First-principles data

Compound & Symmetry & Case & Functional & Remark & Result \\
\hline
TaSe2 & - & 2D form, ε = +3% along the shortest lattice translation, zero transverse strain & DFT (PBEsol) & - & work function φ 5.48 eV \\
ordered TiGe0.5Si1.5 & C222, no. 21 & shear strain of +5.4% between the [010] and [001] directions & WC & - & N(E) within ~0.4 eV of EF 0.370 states/eV per atom \\
RuIr4Co3 & P2, no. 3 & - & PET-OMat-S (machine-learned potential) & - & wavenumber of the lowest-lying optical phonon at the Brillouin zone centre (negative if imaginary) 83.17 cm⁻¹ \\
ordered Mg0.25Zn0.75O & Cm, no. 8 & under biaxial strain of +2.4% in the (100) plane & rigid-ion Morse (force field) & without LO-TO splitting & ω_max(Γ) 637 cm⁻¹ \\
CuScSiO4 & I212121 & at 3 GPa & HSE03 & - & theoretical band gap Eg 2.74 eV \\
GdPt2Al3 & P6/mmm, no. 191 & - & PBE+U & - & magnetization M 0.40 Bohr magnetons per atom \\
ordered Sn0.5Si0.5O2 & P2_1, no. 4 & under biaxial strain of -0.8% in the (100) plane & DFT (PBE) & - & ΔE vs. the undeformed cell 0.475 meV/atom; average of the two in-plane principal stresses (tension taken as positive) -0.292 GPa \\
InAgB2C2 & P-3m1, no. 164 & - & PET-OMat-S (machine-learned potential) & - & volume per atom 11.4 Å^3/atom \\
Al2CS & R3m, no. 160 & under uniaxial strain of +0.5% in the [1-100] direction & DFT (PBEsol) & - & theoretical band gap Eg 0.75 eV \\
PtSe2 & - & sheet, +1% uniaxial strain in its plane, at right angles to a shortest lattice vector, other dimensions held & HSEsol & - & E_vac − E_VBM 6.21 eV \\
NiPdGeSi & Pm & on the lattice of PtPdGeSi & r2SCAN meta-GGA & - & N(E) within ~0.2 eV of EF 0.302 states/eV per atom \\
VOCl & - & 2D form, -2% equibiaxial in-plane strain & r2SCAN+rVV10 & - & magnetization M 0.67 Bohr magnetons per atom \\